Computed values

HSE06 run on 2H-AlN, complex formed by Ga on the Al site and Li on the Al site, charge -1, spin 1/2, about Cs symmetry, nucleus: Al with 4 N at 1.87 to 1.91 Å, 1.88 Å from the atom with the most spin, mean of 2 alike (remark: the isotropic part lacks core polarization) finished: principal ²⁷Al hyperfine value (smallest in size) = -25.2 MHz, principal ²⁷Al hyperfine value (middle in size) = -28.0 MHz, principal ²⁷Al hyperfine value (largest in size) = -28.8 MHz
HSE06 run on alpha-Al2O3, Ta on the Al site, charge -3, spin 1/2, about C1 symmetry, nucleus: Al with 6 O at 1.72 to 2.02 Å, 3.5 Å from the atom with the most spin (remark: this charge is never the stable one; the isotropic part lacks core polarization) finished: principal ²⁷Al hyperfine value (smallest in size) = 13.2 MHz, principal ²⁷Al hyperfine value (middle in size) = 13.2 MHz, principal ²⁷Al hyperfine value (largest in size) = 16.1 MHz